First-principles data

At the r²SCAN level, a Ga atom (bonded to 4 O; 3.41 Å from the defect) at an O vacancy with one H 2.2 Å away (charge -1; as H on metal; the missing O was bonded to 2 Ga and 1 Zn; the metals nearest to the vacant site are Ga at 1.6 Å, Ga at 1.7 Å, Zn at 2.4 Å, Ga at 3.0 Å and Ga at 3.1 Å) in amorphous Ga-Zn oxide (Ga:Zn = 5:1) (remark: such values missed their lab check; a learned potential made the glass; metals trap two of the electrons) shows a ⁷¹Ga quadrupole coupling constant (C_Q) of 10.9 MHz and an electric-field-gradient (EFG) asymmetry η of 0.70.